| Compound | Space group | Method | Slack-model lattice thermal conductivity κ_L at 300 K [W/mK] | measured |
|---|---|---|---|---|
| tetragonal rutile SnO2 | - | Slack's formula on r2SCAN's elastic constants | 18.2 | thermal conductivity = 30.3 W/(m K) (ceramic, 311 K, 98% SnO2, bulk density 6.62 g/cm3) |
| V4Ta2O9 | P-3c1, No. 165 | Slack's formula on r2SCAN+U's elastic constants | 3.0 | - |
| Cs7Cu7O16 | C2/m, No. 12 | Slack's formula on r2SCAN+U's elastic constants | 0.1 | - |
| Ag5Li3Si4P8 | P2, No. 3 | Slack's formula on r2SCAN's elastic constants | 2.6 | - |
| MgGeN2 | I-42d | Slack's formula on r2SCAN's elastic constants | 18.4 | - |
| Th3CrLu2O12 | Cmmm, No. 65 | Slack's formula on r2SCAN's elastic constants | 1.5 | - |
| SnBe2GeP4 | P-4m2, No. 115 | Slack's formula on r2SCAN's elastic constants | 21.3 | - |
| Bi2Na3K3 | P-4m2, No. 115 | Slack's formula on r2SCAN+rVV10's elastic constants | 1.6 | - |
| Cs2CuNbTe4 | Pca21 | Slack's formula on r2SCAN's elastic constants | 0.2 | - |
| Be2GeS4 | P-42m, No. 111 | Slack's formula on r2SCAN's elastic constants | 19.6 | - |
| LiPN2 | I-42d | Slack's formula on r2SCAN's elastic constants | 45.8 | - |
| Al3InZnAs4Se | R3m, No. 160 | Slack's formula on r2SCAN's elastic constants | 6.1 | - |
| DySi3O | P-3m1 | Slack's formula on r2SCAN+rVV10's elastic constants | 10.7 | - |
| TaCsO3 | R-3, No. 148 | Slack's formula on r2SCAN's elastic constants | 2.8 | - |
| AuKO2 | Pmmm, No. 47 | Slack's formula on r2SCAN's elastic constants | 2.4 | - |
| Pd3CuO4 | Pmna, No. 53 | Slack's formula on r2SCAN+rVV10's elastic constants | 0.9 | - |